Simulation summary

Crystal & Symmetry & Theory & Near-Fermi-level density of states (DOS, window half-width ≈ 0.2 eV) [states/eV per atom] & Mean Fermi velocity ⟨v$_{F}$⟩ [10⁵ m/s] \\
\hline
hexagonal PbAs & P-6m2, no. 187 & DFT-LDA & 0.552 & 9.879 \\